Calculated properties

1. Ru(0001)/β-Si$_{3}$N$_{4}$(0001) CSL heterointerface containing Cl, one solute atom per 1.58 nm², matched at 25:3 surface cells, rotated by 30°, Si3N4 strained by 2.6% and 2.6%: DFT (PBEsol) (remark: the same calculation in r2SCAN missed its lab check; an idealized interface, with no sites tried inside the Si3N4; the fracture surfaces are metastable; includes a transfer of charge that parted faces wouldn't have) free-surface minus interface segregation energy per solute atom (Rice-Wang, negative = embrittling), with the solute on the Si$_{3}$N$_{4}$ fracture surface -2.18 eV
2. Sc at the Σ11 (332)[1-10] symmetric tilt grain boundary in bcc Mo, one solute atom per 0.93 nm²: DFT (PBEsol) (remark: only its sign in r2SCAN was checked against measurements) Δ(2γ_int) per solute atom in the Rice-Wang model, solute in the as-cleaved position (negative = embrittling) -0.45 eV
3. Hf at the Σ17 (410) symmetric tilt grain boundary ([001] tilt axis) in fcc Cu, one solute atom per 0.79 nm²: RPBE (remark: only its sign in r2SCAN was checked against measurements) solute-induced change in the work of separation per solute atom in the Rice-Wang model, lowest-energy site on either fracture surface (negative = embrittling) 0.97 eV
4. manganese at the Σ13 (31$\bar{4}$0)[0001] symmetric tilt boundary of hexagonal close-packed Ru, one solute atom per 0.83 nm²: DFT (PBEsol) (remark: only its sign in r2SCAN was checked against measurements) Δ(2γ_int) per solute atom in the Rice-Wang model, solute in the as-cleaved position (negative = embrittling) -0.40 eV